Computed values

r²SCAN+rVV10 predicts that a polar o-phase (Pca21) HfO2 (001) film with 6 layers of metal ions and vacuum on both sides (c as the polar axis, H⁺ adsorbed on the negative surface and O exchanged for N on the positive surface, 1 of each per cell of area 26 Å²) (remark: not checked against measurements) has an average cation Bader charge in cation layer 1 (counted from the positive polar surface) of 2.49 e, an average cation Bader charge in cation layer 2 (counted from the positive polar surface) of 2.59 e, an average cation Bader charge in cation layer 3 (counted from the positive polar surface) of 2.66 e, an average cation Bader charge in cation layer 4 (counted from the positive polar surface) of 2.66 e, an average cation Bader charge in cation layer 5 (counted from the positive polar surface) of 2.66 e and an average cation Bader charge in cation layer 6 (counted from the positive polar surface) of 2.62 e.
r²SCAN+rVV10 predicts that a polar o-phase (Pca21) ZrO2 (001) film with 6 layers of metal ions and vacuum on both sides (polar axis along c, uptake of 2 H2O per face per 27 Å² cell, face polarity as cut) (remark: not checked against measurements; the film left that phase as it relaxed, and what it became depends on the search) has an average cation Bader charge in cation layer 1 (counted from the positive polar surface) of 2.70 e, an average cation Bader charge in cation layer 2 (counted from the positive polar surface) of 2.68 e, an average cation Bader charge in cation layer 3 (counted from the positive polar surface) of 2.68 e, an average cation Bader charge in cation layer 4 (counted from the positive polar surface) of 2.68 e, an average cation Bader charge in cation layer 5 (counted from the positive polar surface) of 2.68 e and an average cation Bader charge in cation layer 6 (counted from the positive polar surface) of 2.70 e.
r²SCAN+rVV10 predicts that an unsupported 6-cation-layer Hf0.5Zr0.5O2 (001) slab cleaved from the monoclinic P21/c phase (alternating Hf and Zr planes, 2 NH3 adsorbed per 27 Å² cell on each surface) (remark: not checked against measurements; sensitive to the arrangement of H) has a mean cation q_Bader (cation layer 1 from the higher-E_vac face) of 2.62 e, a mean cation q_Bader (cation layer 2 from the higher-E_vac face) of 2.66 e, a mean cation q_Bader (cation layer 3 from the higher-E_vac face) of 2.66 e, a mean cation q_Bader (cation layer 4 from the higher-E_vac face) of 2.66 e, a mean cation q_Bader (cation layer 5 from the higher-E_vac face) of 2.66 e and a mean cation q_Bader (cation layer 6 from the higher-E_vac face) of 2.62 e.
r²SCAN+rVV10 predicts that a freestanding anatase (I41/amd) TiO2 (101) slab with 2 cation layers (bare surfaces) (remark: not checked against measurements) has a mean cation Bader charge QB in cation layer 1 from the surface, averaged over the upper and lower faces of 2.30 e.
r²SCAN+rVV10 gives free-standing wz-ZnO(0001) (bulk space group P6_3mc, thickness of 6 cation layers) (bare, faces named by its polarization as cut) (remark: not checked against measurements; the film left that phase as it relaxed, and what it became depends on the search) an average cation Bader charge in cation layer 1 (counted from the positive polar surface) of 1.27 e, an average cation Bader charge in cation layer 2 (counted from the positive polar surface) of 1.28 e, an average cation Bader charge in cation layer 3 (counted from the positive polar surface) of 1.28 e, an average cation Bader charge in cation layer 4 (counted from the positive polar surface) of 1.28 e, an average cation Bader charge in cation layer 5 (counted from the positive polar surface) of 1.28 e and an average cation Bader charge in cation layer 6 (counted from the positive polar surface) of 1.27 e.